First-principles data

When Na<sub>3</sub>Pm<sub>2</sub>BiSe<sub>6</sub> [C2/m] is calculated with r²SCAN+rVV10, the energy separation between the two highest valence bands is 0.01 eV.

When CsTlZnF<sub>6</sub> [Imma] is calculated with DFT-r2SCAN, the energy separation between the two highest valence bands is 0.67 eV.

We ran r²SCAN+rVV10 on KZnAsSe3 [P21/m] and found that its energy separation between the two highest valence bands is 0.15 eV.

When La<sub>4</sub>PtN<sub>2</sub>Te<sub>2</sub> [C2/m] is calculated with r²SCAN+rVV10, the energy separation between the two highest valence bands is 0.08 eV.

When MgCd(AsO<sub>4</sub>)F [C2/c] is calculated with DFT-r2SCAN, the energy separation between the two highest valence bands is 0.00 eV.

We ran r²SCAN+rVV10 on Sr<sub>2</sub>SnS<sub>3</sub> [C2/c] and found that its energy separation between the two highest valence bands is 0.00 eV.

We ran r²SCAN+rVV10 on In2HfI2Cl4 [C2/m] and found that its energy separation between the two highest valence bands is 0.27 eV.

We ran r²SCAN+rVV10 on C<sub>14</sub>H<sub>18</sub>Cl<sub>2</sub>N<sub>2</sub>O<sub>2</sub> [P-1] and found that its energy separation between the two highest valence bands is 0.16 eV.

We ran r²SCAN+rVV10 on C<sub>24</sub>H<sub>22</sub>Br<sub>6</sub>N<sub>4</sub>O<sub>2</sub>Pt [P-1] and found that its energy separation between the two highest valence bands is 0.00 eV.

We ran r²SCAN+rVV10 on K2TiI2Cl4 [I4/mmm, no. 139] and found that its energy separation between the two highest valence bands is 0.00 eV.

When TlSbCl<sub>6</sub> [C2/c] is calculated with r²SCAN+rVV10, the energy separation between the two highest valence bands is 0.00 eV.

We ran DFT-r2SCAN on AgBeAsO<sub>4</sub> [I-4] and found that its energy separation between the two highest valence bands is 0.64 eV.

When C<sub>11</sub>H<sub>15</sub>ClN<sub>4</sub> [P2<sub>1</sub>] is calculated with r²SCAN+rVV10, the energy separation between the two highest valence bands is 0.00 eV.

We ran DFT-r2SCAN on LuBiO<sub>3</sub> [R3c] and found that its energy separation between the two highest valence bands is 0.00 eV.

We ran r²SCAN+rVV10 on C<sub>16</sub>H<sub>9</sub>ClF<sub>3</sub>N<sub>3</sub>O<sub>2</sub> [Pc] and found that its energy separation between the two highest valence bands is 0.00 eV.

When Li<sub>4</sub>BiScO<sub>6</sub> [C2] is calculated with DFT-r2SCAN, the energy separation between the two highest valence bands is 0.07 eV.